DFT results

[r2SCAN meta-GGA] RuZr3B4 [Pmmm]: formation energy = -0.9 eV atom⁻¹
[r2SCAN meta-GGA] Al3Co8Fe4P [Pm-3m]: formation energy = -0.4 eV atom⁻¹
[r2SCAN meta-GGA] rubidium ferrite [Pna21]: formation energy = -1.8 eV atom⁻¹
[r2SCAN meta-GGA] NiGe [P213]: formation energy = -0.1 eV atom⁻¹
[r2SCAN meta-GGA] IrMn3 [Cmcm]: formation energy = -0.4 eV atom⁻¹
[r2SCAN+rVV10] AgAsSe3 [P21]: formation energy = 0.0 eV atom⁻¹
[r2SCAN+rVV10] Ta2O4Se [I41/amd], non-spin-polarized: formation energy = -2.7 eV atom⁻¹
[r2SCAN+rVV10] Zr2SiSe6 [P-1]: formation energy = -1.2 eV atom⁻¹
[HSE06 hybrid DFT] AlV2O4 [I41md]: formation energy = -2.9 eV atom⁻¹
[r2SCAN+D4] GaBiSe2 [R-3m]: formation energy = -0.3 eV atom⁻¹
[r2SCAN+U] CrFeCuO3 [P-3]: formation energy = -1.6 eV atom⁻¹
[r2SCAN+rVV10] Bi5Ni2ScY2 [P-4m2]: formation energy = -0.6 eV atom⁻¹
[r2SCAN meta-GGA] AlInO3 [P63/mmc]: formation energy = -2.5 eV atom⁻¹
[r2SCAN+rVV10] HgCuPCl [P21/c]: formation energy = -0.4 eV atom⁻¹
[r2SCAN meta-GGA] Mg2Y2BaC3 [P1]: formation energy = -0.3 eV atom⁻¹
[r2SCAN meta-GGA] Ta2ON2 [R-3m]: formation energy = -1.5 eV atom⁻¹
[r2SCAN+rVV10] LiMnAs [P4/nmm]: formation energy = -0.7 eV atom⁻¹
[r2SCAN meta-GGA] ZnBaSbTe4 [Pccm]: formation energy = -0.8 eV atom⁻¹
[r2SCAN meta-GGA] LaBiFe2O6 [Pmc21]: formation energy = -2.1 eV atom⁻¹
[r2SCAN+rVV10] VAu2Sb [C2/m]: formation energy = 0.0 eV atom⁻¹
[r2SCAN meta-GGA] Ni5TiGe [Immm]: formation energy = -0.4 eV atom⁻¹
[r2SCAN meta-GGA] Mn5MoC3 [Cm]: formation energy = 0.0 eV atom⁻¹
[r2SCAN meta-GGA] RuGa2O6 [P21/c]: formation energy = -1.5 eV atom⁻¹
[HSE06 hybrid DFT] La6NiAl4SiO18 [I4/mmm]: formation energy = -3.3 eV atom⁻¹